DFT results

Task: estimate the DFT-LDA result for the (001) surface of MnS2 (Pa-3) (5.5 Å film) (remark: doubtful: it includes the strain energy of another functional's geometry).
Answer: surface energy 1.3 J/m2

Q: What does r²SCAN+rVV10 give for nickel diantimonide(0 1 0) surface (Pnnm, orthorhombic) (9.4-Å-thick slab)?
A: The surface energy is 1.0 J/m2.